DFT results

LiSnAsF₆ (space group P3, no. 143) was studied in HSE06, where its computed bandgap energy equals 5.19 eV.